According to r²SCAN+U+rVV10, AgCl4CsMn (space group #11) has an enthalpy of formation of -1.5 eV atom⁻¹.
According to r²SCAN, Ni9Sc2Zn (space group #123) has an enthalpy of formation of -0.3 eV atom⁻¹.
At the r²SCAN level, PtRh3V4 (space group #51) shows an enthalpy of formation of -0.5 eV atom⁻¹.
At the r²SCAN+rVV10 level, Br6NaPuRb2 (space group #14) shows an enthalpy of formation of -2.0 eV atom⁻¹.